{"compound": "CrRh4", "system": "(110)-cut slab, ~13 Å thick ({210} of the parent cubic lattice)", "method": "DFT (LDA)", "magnetization M [Bohr magnetons per atom]": 0.1}
{"compound": "rhombohedral PtNi6", "space_group": "R-3m, rhombohedral", "system": "(11-20) facet, 3.8 Å slab", "method": "DFT (r2SCAN)", "magnetization M [Bohr magnetons per atom]": 0.8}
{"compound": "trigonal Co5Pd", "space_group": "P-3m1, trigonal", "system": "(10-10) facet, 8.8 Å slab", "method": "optPBE-vdW", "magnetization M [Bohr magnetons per atom]": 1.5}
{"compound": "hexagonal TmH3", "space_group": "P63/mmc, hexagonal", "method": "PBEsol+SOC", "magnetization M [Bohr magnetons per atom]": 0.4}